{"compound": "Cu3Cr8SnS16 (copper chromium tin sulfide)", "space_group": "R3m", "method": "r2SCAN", "Cu root mean square displacement (1D RMSD) at 298 K [Å]": 0.096, "Cr root mean square displacement (1D RMSD) at 298 K [Å]": 0.076, "Sn root mean square displacement (1D RMSD) at 298 K [Å]": 0.079, "S root mean square displacement (1D RMSD) at 298 K [Å]": 0.080}
{"compound": "Ba3 Fe2 O5 Te1", "space_group": "P4/mmm", "method": "r2SCAN", "Ba root mean square displacement (1D RMSD) at 298 K [Å]": 0.083, "Fe root mean square displacement (1D RMSD) at 298 K [Å]": 0.075, "O root mean square displacement (1D RMSD) at 298 K [Å]": 0.091, "Te root mean square displacement (1D RMSD) at 298 K [Å]": 0.092}
{"compound": "Ca2Co3O8 (calcium cobalt oxide)", "space_group": "P-1", "method": "r²SCAN+U", "Ca root mean square displacement (1D RMSD) at 298 K [Å]": 0.075, "Co root mean square displacement (1D RMSD) at 298 K [Å]": 0.059, "O root mean square displacement (1D RMSD) at 298 K [Å]": 0.075}
{"compound": "NiCo4S8 (nickel cobalt sulfide)", "space_group": "F-43m", "method": "r2SCAN", "Ni root mean square displacement (1D RMSD) at 298 K [Å]": 0.076, "Co root mean square displacement (1D RMSD) at 298 K [Å]": 0.080, "S root mean square displacement (1D RMSD) at 298 K [Å]": 0.082}
{"compound": "Rb2K2HgSb2", "space_group": "R-3m", "method": "r²SCAN+rVV10", "Rb root mean square displacement (1D RMSD) at 298 K [Å]": 0.205, "K root mean square displacement (1D RMSD) at 298 K [Å]": 0.187, "Hg root mean square displacement (1D RMSD) at 298 K [Å]": 0.165, "Sb root mean square displacement (1D RMSD) at 298 K [Å]": 0.168}
{"compound": "D03 FeCo3", "method": "r2SCAN", "Fe root mean square displacement (1D RMSD) at 298 K [Å]": 0.065, "Co root mean square displacement (1D RMSD) at 298 K [Å]": 0.065}
{"compound": "Mg4MnO5 (magnesium manganese oxide)", "space_group": "C2/m", "method": "r²SCAN+U", "Mg root mean square displacement (1D RMSD) at 298 K [Å]": 0.065, "Mn root mean square displacement (1D RMSD) at 298 K [Å]": 0.066, "O root mean square displacement (1D RMSD) at 298 K [Å]": 0.066}
{"compound": "La3Bi5O12 (lanthanum bismuth oxide)", "space_group": "I-43m", "method": "r2SCAN", "La root mean square displacement (1D RMSD) at 298 K [Å]": 0.083, "Bi root mean square displacement (1D RMSD) at 298 K [Å]": 0.082, "O root mean square displacement (1D RMSD) at 298 K [Å]": 0.104}
{"compound": "ZnNiO2", "space_group": "R-3m", "method": "r²SCAN+U", "Zn root mean square displacement (1D RMSD) at 298 K [Å]": 0.071, "Ni root mean square displacement (1D RMSD) at 298 K [Å]": 0.063, "O root mean square displacement (1D RMSD) at 298 K [Å]": 0.073}
{"compound": "ordered Mg0.75Zn0.25Se", "space_group": "P-43m", "method": "r²SCAN+rVV10", "Mg root mean square displacement (1D RMSD) at 298 K [Å]": 0.122, "Zn root mean square displacement (1D RMSD) at 298 K [Å]": 0.124, "Se root mean square displacement (1D RMSD) at 298 K [Å]": 0.112}
{"compound": "Tl2SnF6", "space_group": "P-3m1", "method": "r2SCAN", "Tl root mean square displacement (1D RMSD) at 298 K [Å]": 0.176, "Sn root mean square displacement (1D RMSD) at 298 K [Å]": 0.119, "F root mean square displacement (1D RMSD) at 298 K [Å]": 0.177}
{"compound": "Ba3HfIr2O9 (barium hafnium iridium oxide)", "space_group": "P6_3/mmc", "method": "r2SCAN", "Ba root mean square displacement (1D RMSD) at 298 K [Å]": 0.080, "Hf root mean square displacement (1D RMSD) at 298 K [Å]": 0.054, "Ir root mean square displacement (1D RMSD) at 298 K [Å]": 0.050, "O root mean square displacement (1D RMSD) at 298 K [Å]": 0.083}